Calculated properties

Sc2SiTe(10-10) surface (space group R-3m), t_film = 5.7 Å by LDA -> WF 3.61 eV
Fe8Sn(001) surface (space group I4/mmm), t_film = 5.3 Å by HSE06 -> WF 4.56 eV
Sc2Zr2N3 (space group C2/m), (001) surface, 16.3 Å film by HSE06 -> WF 3.47 eV
PtCu6 (space group R-3), (11-20) surface, 10.2 Å film by HSEsol -> WF 4.45 eV
khatyrkite (Al2Cu), (101) surface plane, t_film = 5.6 Å by r²SCAN -> WF 4.52 eV
NiAgCu2(11-20) surface (space group R3m), t_film = 7.9 Å by r2SCAN+rVV10 -> WF 4.32 eV
CaLa2Ni4Ga2(010) surface (space group C2/m), t_film = 4.1 Å by r²SCAN -> WF 2.84 eV
Sr(111) surface (space group Im-3m), t_film = 10.8 Å by WC -> WF 0.98 eV; vs observed: Sr (Fm-3m): work function = 2.74 eV (mean of literature values, surface cleanliness less certain)